Ca3Hf2ZrSb6 in Cm was studied in r2SCAN, where its enthalpy of formation equals -0.88 eV/atom.
Au$_3$TaSeTe$_3$ in R3m, No. 160 was studied in vdW-DF3-opt1, where its enthalpy of formation equals -0.17 eV/atom.
SrLa$_2$SnO$_6$ in R3, No. 146 was studied in HSE06, where its enthalpy of formation equals -2.83 eV/atom.
ordered In$_{0.5}$Ga$_{0.5}$Sb in Cm, No. 8 was studied in r2SCAN, where its enthalpy of formation equals -0.21 eV/atom.
Within r²SCAN+D3(BJ), BaAu$_2$ZnGa in I-4m2, No. 119 (remark: doubtful: it includes the strain energy of another functional's geometry) is found to have an enthalpy of formation of -0.57 eV/atom.
Within PBEsol, Nb$_6$SbAl in Pm-3, No. 200 is found to have an enthalpy of formation of -0.25 eV/atom.
Within PET-MAD-S 1.6 (machine-learned potential), AlInGaBSb$_3$As in Pm, No. 6 is found to have an enthalpy of formation of 0.00 eV/atom.
ScCo$_2$Zr in Fm-3m, No. 225 was studied in HSE06, where its enthalpy of formation equals -0.53 eV/atom.